Calculated properties

1. NbNi4IrCuTe2 (space group I-4m2): r²SCAN volume 16.7 Å³ per atom
2. copper technetium oxide (CuTcO4) (space group P63mc): r2SCAN+U+rVV10 volume 13.2 Å³ per atom
3. FePd intermetallic (space group C2/m): r²SCAN energy of formation -0.08 eV per atom
4. Nb2CoOsSn2 (space group I-42d), (110) surface: r²SCAN work function 4.35 eV
5. tantalum palladium telluride (Ta2Pd3Te5) (space group Pnma): rev-vdW-DF2 volume 24.5 Å³ per atom
6. barium ruthenium oxide (Ba4Ru3O10) (space group Cmce): HSE calculated band gap 1.59 eV
7. Ti2O3 (space group C2/c), (10-1) surface, on: cation, u: Ti 0.7: r2SCAN+U with 0.7 eV on Ti adsorption energy of H2O on a metal or metalloid ion -1.08 eV
8. copper cadmium hafnium sulfide (Cu2CdHfS4) (space group I-4), P dopant on a S site (P_S): r2SCAN, against HSE06's band edges defect's donor level, below the conduction-band bottom 2.35 eV, dopant acceptor level above the valence-band top 1.10 eV, defect's deepest level, from the nearer band edge 1.10 eV